Calculated properties

Task: estimate the r2SCAN result for Y5Ag4Al [No. 123].
Answer: modulus of rigidity 32.2 GPa, tensile modulus 83.9 GPa, Poisson's coefficient ν 0.30, ρ 6.31 g cm⁻³, bulk modulus under hydrostatic loading 71.1 GPa and A^U 0.29

Task: estimate the r2SCAN result for CaCeReH6 [F-43m].
Answer: density-of-states mass of conduction electrons 47 mₑ, N_c at 300 K 8.1e+21 cm⁻³, energy offset of the next same-spin conduction band 0.00 eV, separation between E_c↑ and E_c↓ 0.29 eV, hole mass 16 mₑ and valence band DOS mass 23 mₑ

Task: estimate the r2SCAN result for SnSb2O6 [P-31m].
Answer: density-of-states mass of conduction electrons 0.38 mₑ, N_c at 300 K 5.9e+18 cm⁻³, gap to the next-higher conduction band 2.72 eV, hole mass 0.65 mₑ, valence band DOS mass 1.0 mₑ and valence band effective density of states N_v at 300 K 2.6e+19 cm⁻³

Q: What does r2SCAN give for LaAg10Al2 [No. 69]?
A: The real dielectric function ε_1(633 nm) is -15 and the ε_2 at 633 nm is 13.

Task: estimate the r2SCAN result for Y2Co2In [No. 71].
Answer: spontaneous magnetization 0.22 T and Fermi-level spin polarization -47 %

Q: What does r2SCAN give for ZnIrF6 [No. 163]?
A: The Néel transition temperature is 2.5 K, the T_ord (mean field) is 11 K, the Curie–Weiss temperature is -10 K, the magnon bandwidth W is 6.0 meV, the maximum magnon velocity v_max is 3.9 km/s and the velocity of the slowest spin waves is 0.50 km/s.

Task: estimate the r2SCAN result for Ni2Ru [C2/m].
Answer: B_0 245 GPa

Task: estimate the r2SCAN result for MgNiAl [No. 62].
Answer: interband ε_2 at 3 eV 15 and interband ε_2 at 5 eV 4.6

Q: What does r2SCAN give for SrRuCuGe2 [No. 119]?
A: The interband ε_2 at 0.5 eV is 51, the interband ε_2 at 0.75 eV is 27, the interband ε_2 at 1 eV is 22, the interband ε_2 at 1.25 eV is 16, the interband ε_2 at 1.5 eV is 13 and the interband ε_2 at 2 eV is 14.

Task: estimate the r2SCAN result for Ba2Sc2O5 [No. 15].
Answer: B_0 66 GPa

Task: estimate the r2SCAN result for Mg2VRh3 [No. 123].
Answer: formation energy from the elements -0.52 eV per atom

Task: estimate the r2SCAN result for Ca2AuZn6 [P-3m1].
Answer: DOS at the Fermi level 0.48 per eV per atom

Task: estimate the r2SCAN+U result for La2MgCrO6 [No. 2].
Answer: V_zz(La) -9.02 ×10²¹ V/m², asymmetry parameter η of the La EFG tensor 0.52, absolute value of the nuclear quadrupole coupling constant of lanthanum 44.9 MHz, highest La NQR frequency 9.35 MHz, V_zz(Mg) -0.26 ×10²¹ V/m² and asymmetry parameter η of the Mg EFG tensor 0.33

Q: What does r2SCAN give for YTaGe [No. 139]?
A: The second-order elastic constant C11 is 157 GPa, the second-order elastic constant C12 is 125 GPa, the second-order elastic constant C13 is 53.6 GPa, the second-order elastic constant C33 is 192 GPa, the second-order elastic constant C44 is 71.2 GPa and the second-order elastic constant C66 is 118 GPa.

Task: estimate the r2SCAN result for Y5Co2Te [I4/mcm].
Answer: DOS at the Fermi level 0.59 per eV per atom

Q: What does r2SCAN give for Ba2NiCuIn6 [No. 166]?
A: The R at λ = 450 nm is 60 %, the R at λ = 550 nm is 64 %, the R at λ = 633 nm is 70 % and the R at λ = 650 nm is 70 %.

Q: What does r2SCAN give for Rh3In2Sn [No. 164]?
A: The plasma frequency is 5.28 eV, the rms Fermi velocity ⟨v_F²⟩^(1/2) is 5.18 ×10⁵ m/s, the resistivity–mean free path product (ρλ) is 11.1 ×10⁻¹⁶ Ω m², the minimum plasma frequency is 5.27 eV, the max. plasma freq. is 5.28 eV and the figure of merit ρλ along the optimal transport axis is 11.0 ×10⁻¹⁶ Ω m².

Task: estimate the r2SCAN+rVV10 shifted to the HSE06 gap result for Na3SnCl6 [R3].
Answer: calculated E_onset − E_g 0.08 eV, optical absorption edge at 10 μm⁻¹ (direct transitions only) 1.05 eV, 589 nm absorption coefficient due to k-conserving transitions 0.00 per μm and ideal solar conversion efficiency of a 0.5 micron thick PV cell without phonon-assisted absorption 2.4 %

Task: estimate the r2SCAN+U result for spiroffite-type Co2Te3O8.
Answer: ΔE to next VB (same spin) 0.00 eV

Task: estimate the r2SCAN+rVV10 shifted to the HSE06 gap result for Sr2BiGaS5 [Cmc21].
Answer: calculated E_onset − E_g 0.44 eV, optical absorption edge at 10 μm⁻¹ (direct transitions only) 3.61 eV, 589 nm absorption coefficient due to k-conserving transitions 0.00 per μm and ideal solar conversion efficiency of a 0.5 micron thick PV cell without phonon-assisted absorption 6.9 %

Task: estimate the r2SCAN result for Mg2Pd4Cu3 [No. 12].
Answer: modulus of rigidity 44.7 GPa, tensile modulus 121 GPa, Poisson's coefficient ν 0.35, ρ 8.70 g cm⁻³, bulk modulus under hydrostatic loading 135 GPa and A^U 1.8

Task: estimate the r2SCAN result for ZrCuGa5 [No. 123].
Answer: unscreened free-carrier plasma energy ħω_p 6.13 eV, lowest unscreened intraband plasma energy over electric-field directions 5.39 eV, energy of the lowest plasmon mode 14.71 eV, localized surface plasmon resonance quality factor −ε_1/ε_2 at 633 nm 0.32, opaque-surface solar absorptance α_sol 31 % and visible transmittance T_vis at a film thickness of 10 nm 17 %

Q: What does r2SCAN give for Na2In2IrO6 [No. 12]?
A: The ⟨q_Bader⟩(Na) is 0.88 e, the ⟨q_Bader⟩(In) is 1.87 e, the ⟨q_Bader⟩(Ir) is 1.71 e and the ⟨q_Bader⟩(O) is -1.20 e.

Q: What does r2SCAN give for SrCoPH [No. 129]?
A: The absolute value of the nuclear quadrupole coupling constant of hydrogen is 0.0028 MHz and the highest H NQR frequency is 0.0021 MHz.

Q: What does r2SCAN+rVV10 give for Na2CaUSe4 [P2/m]?
A: The average Bader volume per Na atom is 9.6 Å^3, the average Bader volume per Ca atom is 13.7 Å^3, the average Bader volume per U atom is 20.9 Å^3 and the average Bader volume per Se atom is 38.2 Å^3.

Q: What does r2SCAN give for Sc2Pd3Si4 [No. 64]?
A: The scandium 3d density of states at the Fermi energy per eV per scandium atom is 0.74, the palladium 4d density of states at the Fermi energy per eV per palladium atom is 0.26 and the silicon 3p density of states at the Fermi energy per eV per silicon atom is 0.26.

Q: What does r2SCAN give for Y4CuAl3 [No. 123]?
A: The formation energy from the elements is -0.38 eV per atom.

Q: What does r2SCAN+rVV10 give for C12H12CdI2N2 [No. 15]?
A: The density-of-states mass of conduction electrons is 6.4 mₑ, the N_c at 300 K is 4.1e+20 cm⁻³, the gap to the next-higher conduction band is 0.30 eV, the hole mass is 8.4 mₑ, the valence band DOS mass is 11 mₑ and the valence band effective density of states N_v at 300 K is 9.5e+20 cm⁻³.

Task: estimate the r2SCAN+U result for rutile molybdenum(IV) oxide [No. 136].
Answer: average Bader volume per Mo atom 10.7 Å^3 and average Bader volume per O atom 12.0 Å^3

Q: What does r2SCAN give for Hf5CuSn3 [No. 193]?
A: The CIE 1976 lightness is 74, the a* coordinate in CIELAB color space is -2, the color parameter b* is 1 and the C*_ab is 2.

Q: What does HSE06 give for Ba3Pd4As4 [No. 12]?
A: The calculated VBM–CBM gap is 0.00 eV.

Task: estimate the r2SCAN result for Tm3B5O12 [Pmna] (remark: 4f levels left out).
Answer: energy above hull (E_hull) 5 meV/atom and ρ 6.92 g cm⁻³